Simulation summary

TASK on r²SCAN geometries run on Zn₂SnO₄ (P₄₁₂₂) doped with 1.5×10^21 cm^-3 Ga on Zn sites (6.25% substitution), ordered neutral dopants, site CN = 6 (O neighbors), undoped-host lattice (r2SCAN), site sym. 2, w/o SOC (remark: not checked against measurements; another form is close in energy, and other methods may prefer it) finished: shift on doping of the lowest level into which the valence band edge splits = -0.406 eV, spectral weight of the lowest level into which the valence band edge splits = 13 %, shift on doping of the second-lowest level into which the valence band edge splits = -0.064 eV, spectral weight of the second-lowest level into which the valence band edge splits = 45 %, shift on doping of the third-lowest level into which the valence band edge splits = 0.018 eV, spectral weight of the third-lowest level into which the valence band edge splits = 31 %
transition-state theory on r²SCAN+rVV10 run on clean Si(111)-2×2 with adatoms, reaction SiH2Br2(g) → SiH2Br* + Br* (dissociative adsorption; SiH2Br goes to the Si rest atom and Br to the Si adatom) at an adatom and the nearest rest atom (bare Si and bare Si), 1.54 nm² cell (remark: this method missed its lab check on barriers; a lower path may exist) finished: log10 of the rate of crossing the barrier in s⁻¹ (from the gas at 1 Torr, per free site, 400 °C) = 1.8, log10 of the rate of crossing the barrier in s⁻¹ (from the gas at 1 Torr, per free site, 600 °C) = 1.8, log10 of the rate of crossing the barrier in s⁻¹ (from the gas at 1 Torr, per free site, 800 °C) = 1.8, log10 of the rate of crossing the barrier in s⁻¹ (from the gas at 1 Torr, per free site, 1000 °C) = 1.8, log10 of the rate constant of crossing the barrier in s⁻¹ (from the adsorbed state, 400 °C) = 10.0, log10 of the rate constant of crossing the barrier in s⁻¹ (from the adsorbed state, 600 °C) = 10.5